Calculated properties

interstitial O near the interface of SiO2 on 4H-SiC(1-100), 1.8 Å into the 4H-SiC from interface 2, bonded to 1 C + 1 Si at charge +2, bonded to 3 Si at charge -2 / HSE06 (remark: one site in one model) / total spin moment in charge state +2: 0.00 μB / shortest bond distance from the O atom, to a neighbouring C, charge state +2: 1.407 Å / IAO charge of the O atom, charge state +2: -0.60 e
O vacancy with 2 N in place of 2 O beside it near the interface of orthorhombic Hf0.5Zr0.5O2(100) on amorphous Al2O3, in the amorphous Al2O3, 0.0 Å away from interface 1 / HSE06 (remark: one site in one model; involves a charge at which two N have bonded as N2 or its anion; the defect moves or rebonds away from this site; its depth differs with its charge) / total spin moment in charge state +6: 0.00 μB
Ge on Hf's site near the interface of monoclinic HfO2(001) on amorphous SiO2, site 0.5 Å inside monoclinic HfO2, counted from interface 2, coordinated to 7 O / HSE06 (remark: one site in one model) / total spin moment in charge state +1: 1 μB / shortest bond distance from the Ge atom, to a neighbouring O, charge state +1: 1.697 Å / IAO charge of the Ge atom, charge state +1: 1.62 e / largest Hirshfeld-projected spin on any one atom, an O atom, charge state +1: 0.69 μB
a Si vacancy with added 2 H near the interface of HfSiO4 on Si(001), 3.1 Å into the Si from interface 1, the upper (001) face of Si against HfSiO4 / HSE06 (remark: one site in one model) / total spin moment in charge state 0: 0.00 μB
Ge on Ga's site with added H near the interface of Al2O3 on GaN(0001), 3.5 Å into the GaN from interface 1, the Ga face, (0001), of GaN against Al2O3 / HSE06 (remark: one site in one model) / total spin moment in charge state +1: 1 μB / largest Hirshfeld-projected spin on any one atom, an Ge atom, charge state +1: 0.35 μB
copper on the indium site with added hydrogen near the interface of a-HfO2 on a-In2O3, in the amorphous In2O3, 3.2 Å away from interface 1 / HSE06 (remark: one site in one model; its depth differs with its charge) / total spin moment in charge state +2: 1 μB / largest Hirshfeld-projected spin on any one atom, an Cu atom, charge state +2: 0.70 μB
an O vacancy with added H near the interface of amorphous HfO2 on amorphous Al2O3, 1.9 Å into the amorphous HfO2 from interface 1 / HSE06 (remark: one site in one model) / total spin moment in charge state -1: 0.00 μB / shortest bond distance from the H atom, to a neighbouring Hf, charge state -1: 2.018 Å / IAO charge of the H atom, charge state -1: -0.33 e
interstitial H near the interface of nitrided SiO2 on Si0.75Ge0.25(110) strained to Si, 5.1 Å from interface 2 in a-SiO2, bonded to 1 O for q = +1 and to 1 Si for q = -1 / HSE06 (remark: one site in one model; its depth differs with its charge) / total spin moment in charge state +1: 0.00 μB / shortest bond distance from the H atom, to a neighbouring O, charge state +1: 0.985 Å / IAO charge of the H atom, charge state +1: 0.44 e
O vacancy plus S close to the interface between amorphous Al2O3 and β-phase Ga2O3(-201), in the amorphous Al2O3, 1.1 Å away from interface 1 / HSE06 (remark: one site in one model) / total spin moment in charge state +2: 0.00 μB / shortest bond distance from the S atom, to a neighbouring O, charge state +2: 1.641 Å / IAO charge of the S atom, charge state +2: 0.33 e
oxygen vacancy with incorporated chlorine near the interface between amorphous La2O3 and the amorphous SiO2 beneath it, in the amorphous La2O3, 1.8 Å away from interface 1 / HSE06 (remark: one site in one model) / total spin moment in charge state -1: 0.00 μB / shortest bond distance from the Cl atom, to a neighbouring La, charge state -1: 2.941 Å / IAO charge of the Cl atom, charge state -1: -0.31 e / largest Hirshfeld-projected spin on any one atom, an La atom, charge state -1: -0.10 μB
V_N–S pair near the Si3N4/GaN heterointerface on the polar faces, Ga-face (0001) GaN/a-Si3N4 interface 1, 1.2 Å into the Si3N4 / HSE06 (remark: one site in one model) / total spin moment in charge state +1: 0.00 μB / shortest bond distance from the S atom, to a neighbouring Si, charge state +1: 2.162 Å / IAO charge of the S atom, charge state +1: -0.25 e
oxygen vacancy with incorporated sulfur near the interface between amorphous Al2O3 and the amorphous InGaZnO4 beneath it, in the amorphous Al2O3, 0.4 Å away from interface 2 / HSE06 (remark: one site in one model; the defect moves or rebonds away from this site; its depth differs with its charge) / total spin moment in charge state +6: 0.00 μB / shortest bond distance from the S atom, to a neighbouring O, charge state +6: 1.479 Å / IAO charge of the S atom, charge state +6: 1.86 e
titanium interstitial (Ti_i) in the vicinity of the Si(001)–SiO2 interface (structural model 2), 1.0 Å into the Si from interface 1, bonded to 3 O + 1 Si at charge +2, bonded to 3 O + 1 Si at charge -1 / HSE06 (remark: one site in one model) / total spin moment in charge state -1: 1 μB / shortest bond distance from the Ti atom, to a neighbouring O, charge state -1: 1.796 Å / IAO charge of the Ti atom, charge state -1: 1.26 e / largest Hirshfeld-projected spin on any one atom, an Ti atom, charge state -1: 0.91 μB